Simulation summary

According to harmonic transition-state theory on RPBE//rev-vdW-DF2, Al(CH3CH(CH2)CH3)F* → AlF* + CH3CH(CH2)CH3* on the Al-terminated Ni2Al3(10-11) surface has a 200 °C forward rate constant, log10(k/s⁻¹) of 5.2, a 300 °C forward rate constant, log10(k/s⁻¹) of 6.5, a 400 °C forward rate constant, log10(k/s⁻¹) of 7.4 and a log10(k_rev/s⁻¹) at 300 °C, per site at unit coverages of 2.3.
According to HISS + one-dimensional multiphonon theory with HSE06 coupling, an Al-for-C substitution in 4H-SiC (on the quasi-cubic site of C, net spin 1 μB at charge +2 and 2 μB at charge +1, in a metastable form at charge +1) (remark: the same atoms are lower as another defect; the spin is unsure; other routes probably dominate; such values missed their lab check badly, and real capture can be far faster) has a direct multiphonon electron capture cross-section at 300 K, charge state +2 of 4e-20 cm².
At the PBEsol on HSE06 geometries level, an Al-for-Hf substitution complexed with a W-for-Hf substitution in monoclinic HfO2 (charge 0, spin 1/2, about C1 symmetry, nucleus: Hf with 7 O at 2.02 to 2.24 Å, 3.38 Å from the atom with the most spin) (remark: hardly checked against measurements for such a metal; the isotropic part lacks core polarization) shows a Hf-177 isotropic HFCC of 34.1 MHz and a ¹⁷⁷Hf anisotropic hyperfine parameter b (A∥ = a + 2b) of 1.20 MHz.
At the harmonic transition-state theory on rev-vdW-DF2 level, CO dissociation (CO* → C* + O*) on Mo(110) with atomic bromine preadsorbed at 6.2 nm⁻² (1.12 nm² cell) (remark: this method missed its lab check on clean surfaces' barriers; the barrier may be too high, as the path starts above the reactants' lowest state) shows a 200 °C forward rate constant, log10(k/s⁻¹) of 1.4, a 300 °C forward rate constant, log10(k/s⁻¹) of 3.2, a 400 °C forward rate constant, log10(k/s⁻¹) of 4.5 and a log10(k_rev/s⁻¹) at 300 °C, per site at unit coverages of -9.0.
At the HSE06 ΔSCF on HSE06+D3(BJ) geometries level, an O atom (bonded to 4 Hf at 2.09 to 2.39 Å; 4.6 Å from the defect's centre; 5.1 Å into the amorphous HfO2 from the other interface) at an O vacancy (charge +2; 4.2 Å into the amorphous HfO2 from the interface) in a stack of a-HfO2 on monolayer MoS2 (remark: atoms' shifts narrowly missed their lab check; one small model of the interface) shows an O 1s core-level shift relative to the same atom in the defect-free structure of 0.53 eV.
According to transition-state theory on r2SCAN+rVV10, the reaction Y-O + NH3 → Y-NH2 + H-O of one molecule with one Y-O bond in glassy Y2O3 (at one 2.21 Å bond picked as typical, with the attacked Y bonded to 6 O, and the leaving O to 4 Y at angles of 94°, 106° and 132° to the bond) (remark: not checked against measurements; a learned potential made the glass; other bonds change too; may be several orders of magnitude too high; the search is unsure in glasses with a metal; the highest of 2 saddles; the attacked bond doesn't fully break; includes a lasting rearrangement of the glass; no tunnelling or back reaction) has a decadic logarithm of the rate in s⁻¹, normalised per bond, with the dissolved molecules in equilibrium with 1 bar of gas at 25 °C of -28.6.
At the r2SCAN meta-GGA level, AlP [F-43m] (in shear on (111) along [-1-12], other stresses relaxed) (remark: past the first instability in r2SCAN) shows a shear-induced dilatation at 28% shear strain of -1.6 %, a shear-induced dilatation at 31.5% shear strain of -1.9 %, a shear-induced dilatation at 32.9% shear strain of -2.1 %, a shear-induced dilatation at 35% shear strain of -2.4 % and a shear-induced dilatation at 38.5% shear strain of -3.2 %.
According to binary-encounter-Bethe (BEB) theory on Hartree-Fock orbitals with an ωB97M-V threshold, gaseous PHMe (name: hydrido(methyl)phosphorus) (remark: this method missed its lab check) has a maximum total EI cross section of 7.18 Å².
At the HSE06//r2SCAN+rVV10 level, F/H-terminated GaN(10-10) (F on every top Ga, H on every top N) in which 2.0 N nm⁻² have each been exchanged for 3 F (0.99 nm² cell) (remark: a rebuilt layer, which a real surface needn't reach) shows a highest occupied state of the slab's upper half relative to the vacuum level of -9.51 eV and an E_LUMO − E_vac for the upper half of the slab of -5.66 eV.
At the optB86b-vdW on r2SCAN geometries level, interstitial Ta in NbC [Fm-3m] (remark: not checked against measurements; it pushes an atom of Nb off its site) shows a heat of solution of Ta from bulk tantalum of 10.06 eV.
At the PBEsol on HSE06 geometries level, a Ga-for-P substitution in InP (charge -1, spin 1/2, about C1 symmetry, nucleus: In with 3 P at 2.55 to 2.58 Å and 1 Ga at 2.68 Å, 2.68 Å from the atom with the most spin) shows a Voronoi spin population of the atom of 0.169 electrons.
According to r2SCAN+rVV10, antipolar Pbca-HfO2 with 6.25% of the host cations replaced by gadolinium and 1.56% of the oxygen sites left vacant to compensate (clamped to the polar phase's (001) plane at -2% biaxial strain, in its own lowest orientation, one quasi-random Hf30Gd2O63 cell) (remark: not checked against measurements) has a total energy relative to the ferroelectric orthorhombic (Pca2_1) film of -42.9 meV per formula unit.
According to HSE06 hybrid DFT, Ga on Si's site next to interstitial Co in diamond cubic Si [Fd-3m] (charge 0, spin 1, about C3v symmetry, nucleus: Si with 4 Si at 2.35 to 2.36 Å, 4.55 Å from the atom with the most spin, mean of 3 alike) (remark: the isotropic part lacks core polarization) has an isotropic HFCC of ²⁹Si of -3.96 MHz and an anisotropic ²⁹Si hyperfine constant b (A∥ = a + 2b) of -0.48 MHz.
At the TASK level, N on O's site near the interface of SiO2 on Si(001) (1.3 Å into the amorphous SiO2 from interface 2, at a site bonded to 2 Si) (remark: one site in one model; one charge is only metastable; includes a wider rearrangement of the stack; the same calculation in HSE06 missed its lab check) shows a +1/0 CTL with respect to the VBM of Si of -0.68 eV and a 0/-1 CTL with respect to the VBM of Si of -0.63 eV.
According to harmonic transition-state theory on rev-vdW-DF2, the reaction SiFN(CH3)2* → N(CH3)2* + SiF* on Si-terminated HfSi(210) (axes b < c < a) (remark: this method missed its lab check on barriers; the saddle has no imaginary mode on a rigid slab) has a 200 °C forward rate constant, log10(k/s⁻¹) of 3.1, a 300 °C forward rate constant, log10(k/s⁻¹) of 5.1, a 400 °C forward rate constant, log10(k/s⁻¹) of 6.5 and a log10(k_rev/s⁻¹) at 300 °C, per site at unit coverages of 10.5.
At the r2SCAN+rVV10 level, the band of the antisymmetric C-H stretch of CH2 bonded to two C (mixed with the C-H stretch of CH bonded to two C and Ir; 3 modes per cell) at the reacting site after the step O-H* + Ir(EtCp)(cod) → O-Ir(cod)* + EtCpH (cod = 1,5-cyclooctadiene) on hydroxylated α-cristobalite SiO2(101) (single silanols, 4.9 OH/nm²) (1.6 nm² cell) (remark: the product may have lower forms) shows an average length of the bonds undergoing the stretching vibration of 1.094 Å, a Cartesian spring constant between the bonded atoms along the internuclear axis of 29.5 eV/Å² and a weight of the assigned motion in the band of 76 %.